| Crystal | Space group | System | measured | Functional | Remark | Result |
|---|---|---|---|---|---|---|
| tetragonal AuPd4Ca5 | P4/mmm | neutral calcium antisite on the palladium site (next to 8 Ca and 6 Pd), 40-atom cell | - | r2SCAN+SOC | - | density of states within about 0.4 eV of the Fermi level 0.380 states/eV per atom |
| Ru2Al3 | I4/mmm | As substituting for Ru, 25% As | - | MS2 | - | density of states within about 0.4 eV of the Fermi level 0.218 states/eV per atom |
| Pt5Al3 | Pbam | Ni substituting for Al (next to 2 Al and 10 Pt), 1 in 12 | - | r2SCAN+rVV10 | doubtful: the average over energy may be far from the value at the Fermi level itself, and can even change the other way | density of states within about 0.4 eV of the Fermi level 0.337 states/eV per atom |
| tetragonal GaAuMg2Sr | I4mm | - | - | optB88-vdW | - | density of states within about 0.4 eV of the Fermi level 0.587 states/eV per atom |
| hexagonal GaZn2Rh | P6_3/mmc | neutral carbon interstitial defect, 32-atom cell | - | HISS | - | density of states within about 0.4 eV of the Fermi level 0.204 states/eV per atom |
| La2PdNi4Sb3 | P-4m2 | - | - | GGA-PBEsol | - | density of states within about 0.4 eV of the Fermi level 0.695 states/eV per atom |
| ZrFePd4 | F-43m | - | - | GGA-PBEsol | - | density of states within about 0.4 eV of the Fermi level 1.029 states/eV per atom; spin polarisation near the Fermi level -58.49 %; largest spin moment on one atom 3.055 μB |
| tetragonal Al5Cu | P4/mmm | aluminum-site gallium (site 1 of 3), 1 in 20 | - | GGA-PBEsol | - | density of states within about 0.4 eV of the Fermi level 0.344 states/eV per atom |
| hexagonal Sn4Zr5 | P6_3/mcm | tin-site lead (8-fold site), 6.25% Pb | - | LDA | - | density of states within about 0.4 eV of the Fermi level 0.573 states/eV per atom |
| cubic InPd | Pm-3m | palladium-site silicon, 1 in 16 | - | LDA | - | density of states within about 0.4 eV of the Fermi level 0.350 states/eV per atom |
| rhombohedral InPd3Mg3 | R-3m | palladium-site iron, 1 in 12 | - | LDA | - | density of states within about 0.4 eV of the Fermi level 0.430 states/eV per atom; spin polarisation near the Fermi level -19.79 %; net spin moment of the cell 1.756 μB; largest spin moment on one atom 2.170 μB |
| orthorhombic Fe3O4 | Amm2 | - | Fe3O4 (Fd-3m): ordered moment = 3.7 μB (powder, for Fe, 298 K, B (octahedral) site, room temperature uncertain) | GGA-PBEsol | doubtful: it relaxed to a cell whose proportions differ from the given one's by over 8% | density of states within about 0.4 eV of the Fermi level 0.544 states/eV per atom; largest spin moment on one atom 3.472 μB |